Simulation summary

formula, system, theory, max. Hirshfeld spin population per CH₃ group, Hirshfeld ρ_spin(C not bonded to H), lowest Hirshfeld spin population on a single N atom, highest nitrogen atomic spin population (Hirshfeld), Hirshfeld spin population per CH group
gaseous iPr-amd, "name: the neutral radical of the N,N'-diisopropylacetamidinato ligand", ωB97X-D3(BJ), 0.01, -0.06, 0.43, 0.50, 0.03